compound  space group  system  method  remark  result
clean Mo(110)  -  C atom (in CH3; bonded to 3 H, and to 3 Mo of the surface) of reacted SiMe2(NMe2)2 (split into C5H15N2Si (on Mo) and CH3 (on Mo)), coverage 0.89 per nm²  RPBE ΔSCF on r2SCAN+rVV10 geometries  its lab check passed, but had no case like this; other products may be lower  C 1s core-level binding energy relative to EF (calibrated against one experimental peak) 284.32 eV
gaseous Co(NH2)(chd)  -  name: amido(1,3-cyclohexadiene)cobalt  B2GP-PLYP-D3(BJ)//ωB97X-D3(BJ)  a ground state's spin is unsure; spin-contaminated  Eel(S = 0) − Eel(S = 1) -0.81 eV
an α-In2Se3-type monolayer of In2S3  -  at -4% biaxial strain, relaxed from a polar start, fourfold metal below and sixfold above  r²SCAN  not checked against measurements; another form is lower than the polar one  computed bandgap energy 1.65 eV
InGaZnO4 in a low-density amorphous state at 5.53 g/cm³  -  Ga atom (bonded to 6 O; to 5 O without the defect; 2.49 Å from the defect) at interstitial H (charge -1; as a hydroxyl; nearest metals Ga at 2.4 Å, Ga at 2.5 Å, Zn at 2.5 Å, Zn at 2.7 Å and In at 2.9 Å)  LAK on r2SCAN geometries  such values missed their lab check; a learned potential made the glass; metals trap two of the electrons, and in HSE06 such forms are almost never as stable as charge +1; includes a lasting rearrangement of the glass  C_Q (e²qQ/h) of ⁷¹Ga 17.8 MHz
B2H6 adsorbed on TiN(111), with a full layer of O in the places of the next N  -  coverage 1.08 per nm², intact  r2SCAN+rVV10  an idealized termination  deformation energy of the surface 0.00 eV; adsorbate deformation energy 0.00 eV; interaction energy between the deformed adsorbate and the deformed surface -0.25 eV; dispersion component of the adsorption energy from the nonlocal correlation functional -0.19 eV
gas-phase reaction BiEt2 → BiEt + Et  -  -  a collision-limit estimate on PBE0-D3(BJ)  not checked against measurements  log10 of the upper-bound first-order rate constant (s⁻¹) in the high-pressure limit at 200 °C 2.9; log10 of the upper-bound first-order rate constant (s⁻¹) in the high-pressure limit at 300 °C 5.8; log10 of the upper-bound first-order rate constant (s⁻¹) in the high-pressure limit at 400 °C 7.8
SiO2 on 4H-SiC(0001) and (000-1) (model 4)  -  mean line of the regular Si atoms inside the 4H-SiC in a stack  PBEsol on HSE06 geometries  one small model of the interface; the frozen core made Si's shifts 12% too large in test molecules  σ of the initial-state Si 2p core-level shifts over atoms 0.10 eV
amorphous Si3N4 with 4.3 NH2 and 4.3 NH per nm²  -  reaction N-H* + HfCl4 → N-HfCl3* + HCl at a full inhibitor layer of butanal (bound by butanal → C4H8O*; 0.9 per nm²), 1.16 nm² cell, gas at 10 Pa  transition-state theory on ωB97M-V//r2SCAN+rVV10  not checked against measurements; from a constrained structure, not a true saddle; its edge-sharing tetrahedra may be unusually reactive; one patch of a glass that a learned potential made; the slab has a lower form; with estimated vibrations  log10(r_net / s⁻¹) per site at 150 °C, competing reactions neglected 3.5; log10(r_net / s⁻¹) per site at 250 °C, competing reactions neglected 4.1; log10(r_net / s⁻¹) per site at 350 °C, competing reactions neglected 4.1
O atom occupying a grain-boundary interstice in hcp Ru, asymmetric 77° boundary, (9 -5 -4 -3)/(-3 8 -5 -7)  -  site ranked 73 of 116 from the most stable by a learned potential, 1.09 solute atoms per nm²  r²SCAN  not checked against measurements  segregation energy vs. lowest-energy bulk site in Ru (E_seg < 0: bound) -0.56 eV
polar Pca2_1 Hf0.5Zr0.5O2(001) slab between the N faces of two WN(0001) electrodes shorted together  -  8 cation planes thick, ordered alloy, NiAs-type WN strained to fit the film, abrupt single-domain model, polarization counted from cubic fluorite  r2SCAN+rVV10  not checked against measurements; the electrode is strained by up to 7.2%; the relaxation didn't fully converge; an electrode reconstructed  internal electric field along the film normal (positive along the polarization) 8.5 MV/cm
a-HfO2 with a surface OH coverage of 6.7 per nm²  -  reaction C6H11O* + H* → C6H12O at a full inhibitor layer of 3-hexyne (bound by hexyne + H* → C6H11*; 2.5 per nm²), 1.19 nm² cell  rev-vdW-DF2//r2SCAN+rVV10  r2SCAN+rVV10 missed its lab check on layers' densities and losses; one patch of a glass that a learned potential made  ΔE‡ 0.58 eV; reaction energy to the adsorbed products 0.39 eV; ΔE_rxn (separated products) 1.46 eV; E_des of the gaseous product 1.07 eV
reaction Si(OH)3-SiH3 + F⁻ (Si-Si cleavage, aqueous, Si cluster model)  -  4 further explicit waters, etchant at 1 mol/L, associative path  ωB97M-V/C-PCM//B3LYP-D4  this method missed its lab check  Gibbs free energy barrier at 25 °C (largest rise from the reactants or any preceding minimum) 34.3 kJ mol⁻¹; log10 of the reaction rate per bond in 1/s from the Eyring equation at 25 °C with 1 M etchant 6.8
AlN(10-10), with one NH2 on each top Al and one H on each top N  -  reaction N-AlMe(OiPr)* + NH2 → N-Al(OiPr)(CH2)* + NH3 (hydrogen abstraction by a radical; following N-H* + AlMe2(OiPr) → N-AlMe(OiPr)* + CH4; the grafted Al is bonded to one N and one NH2 of the surface), 0.93 nm² cell  RPBE//r2SCAN+rVV10  not checked against measurements  E_act (adsorbed reactants → TS) 0.17 eV; ΔE‡ relative to separated reactants 0.17 eV; transition-state energy relative to the adsorbed products 0.66 eV; maximum rise in energy from any state to a later one on the full reaction and desorption profile 0.17 eV
SrHfO3 (perovskite, 8 f.u.) with Ga-for-Hf substitution (×2) and O vacancy (×1)  -  lowest arrangement found, stress-free, space group Amm2  r2SCAN+rVV10  not checked against measurements  computed bandgap energy 3.51 eV
clean W(110)  -  reaction Ru(acac)2(CO)2 → C12H13O6Ru* + H* (by C-H scission; Ru(acac)2(CO)2 = bis(acetylacetonato)dicarbonylruthenium), 1.48 nm² cell  r2SCAN+rVV10  -  Bader atomic charge of the W atom taking part in the reaction, at the transition state 0.23 e; Bader atomic charge of the C atom taking part in the reaction, at the transition state -0.16 e; Bader atomic charge of the H atom taking part in the reaction, at the transition state -0.12 e
HfAl intermetallic  Cmcm, No. 63  Hf monovacancy (VHf)  RPBE + dilute-defect thermodynamics with r2SCAN vibrations  the same calculation in r2SCAN missed its lab check on diffusion in compounds  base-10 logarithm of the equilibrium number of defects per lattice site at 400 °C in the stoichiometric compound -19.1; log10 of the equilibrium defect site fraction (per lattice site) at 400 °C, 0.2 at.% Al excess -16.3; log10 of the equilibrium defect site fraction (per lattice site) at 400 °C, 0.2 at.% Hf excess -22.0